Simulation summary

[r²SCAN+rVV10] RbWO3 (P63/mmc): magnetic moment per atom = 0.0 μ_B/atom
[r2SCAN meta-GGA] Cs2ScInF6 (Fm-3m): magnetic moment per atom = 0.0 μ_B/atom
[r2SCAN meta-GGA] Ba2TaNbO5N (P4/nmm): magnetic moment per atom = 0.0 μ_B/atom
[r2SCAN meta-GGA] Nd2Se3 (Fddd) (remark: 4f moments left out): magnetic moment per atom = 0.0 μ_B/atom
[r²SCAN+rVV10] Na4RuH6 (P4/mnc): magnetic moment per atom = 0.0 μ_B/atom
[r2SCAN meta-GGA] BaSrCaH4Cl2 (I4mm): magnetic moment per atom = 0.0 μ_B/atom
[r2SCAN meta-GGA] Pr2SiO4Te (P21/c) (remark: 4f moments left out): magnetic moment per atom = 0.0 μ_B/atom
[r²SCAN+U] LiAlCr2V2O8 (Imm2): magnetic moment per atom = 0.1 μ_B/atom
[HSE06+D3] ordered Ba0.5Sr0.5Te0.5Se0.5 (R3m): magnetic moment per atom = 0.0 μ_B/atom
[r2SCAN meta-GGA] Ba4Sb2O9 (P6_3/m): magnetic moment per atom = 0.0 μ_B/atom
[HSE06 hybrid DFT] K2MgSnO4 (I-4): magnetic moment per atom = 0.0 μ_B/atom
[r²SCAN+rVV10] ordered In0.5Al0.5SiSe3 (P4/mbm): magnetic moment per atom = 0.0 μ_B/atom
[r2SCAN meta-GGA] BaZr3N4 (R-3m): magnetic moment per atom = 0.0 μ_B/atom
[r²SCAN+rVV10] AgBe2Au3O8 (P2_1/m): magnetic moment per atom = 0.0 μ_B/atom
[HSE06 hybrid DFT] CoOsO4 (C2/m): magnetic moment per atom = 0.0 μ_B/atom
[r2SCAN meta-GGA] Ni2Pt3 (R-3m): magnetic moment per atom = 0.0 μ_B/atom
[r2SCAN meta-GGA] ZrCo (Cmcm): magnetic moment per atom = 0.0 μ_B/atom
[r2SCAN meta-GGA] CsSn2Nb3O10 (Pmc21): magnetic moment per atom = 0.0 μ_B/atom
[r2SCAN meta-GGA] Hf4TaC5 (R-3m): magnetic moment per atom = 0.0 μ_B/atom
[r2SCAN meta-GGA] BaGe4O9 (barium tetragermanate) (Pnc2): magnetic moment per atom = 0.0 μ_B/atom
[r2SCAN meta-GGA] Ba4CaH4(CN2)3 (P4/mbm): magnetic moment per atom = 0.0 μ_B/atom
[r2SCAN meta-GGA] ZrO2 (zirconium oxide) (P2_1/m): magnetic moment per atom = 0.0 μ_B/atom
[r2SCAN meta-GGA] ordered Cu2Se0.375S0.625 (P1): magnetic moment per atom = 0.0 μ_B/atom
[r²SCAN+rVV10] LaCdAsTe (P-3m1): magnetic moment per atom = 0.0 μ_B/atom
[r²SCAN+U] Ti3O4 (P-1): magnetic moment per atom = 0.0 μ_B/atom
[r2SCAN meta-GGA] PtTi15O32 (C2): magnetic moment per atom = 0.0 μ_B/atom
[r2SCAN meta-GGA] Ag2Al4AsPS4 (Pmc2_1): magnetic moment per atom = 0.0 μ_B/atom
[r2SCAN meta-GGA] Li2CaSn (Fm-3m): magnetic moment per atom = 0.0 μ_B/atom
[r2SCAN meta-GGA] Li7YZr2N6 (P-31m): magnetic moment per atom = 0.0 μ_B/atom
[r2SCAN meta-GGA] BiScO3 (bismuth scandium oxide) (Pca2_1): magnetic moment per atom = 0.0 μ_B/atom
[r²SCAN+rVV10] Cs2HfI4Cl2 (I4/mmm): magnetic moment per atom = 0.0 μ_B/atom
[r2SCAN meta-GGA] Tl2Ga2SeS3 (C2/c): magnetic moment per atom = 0.0 μ_B/atom